Calculated properties

Formula  Symmetry  Case  Functional  Result
tetragonal rubidium silver bromide (RbAgBr₃)  #87  V_Ag⁰ defect (site 1 of 2), 30-atom simulation cell  r2SCAN  density of states within about 0.4 eV of the Fermi level 0.352 states/eV per atom
monoclinic Ni-Sn-Bi compound Ni₆Sn₇Bi  #6  -  PBEsol  density of states within about 0.4 eV of the Fermi level 0.442 states/eV per atom
tetragonal Ta-Nb-Ru compound Ta₂Nb₂Ru  #139  Hf_Ta defect, sublattice concentration 1/10  OFR2  density of states within about 0.4 eV of the Fermi level 0.680 states/eV per atom
HfZr3S8  R-3m  sheet, 1 layer  rev-vdW-DF2  ionization energy 6.58 eV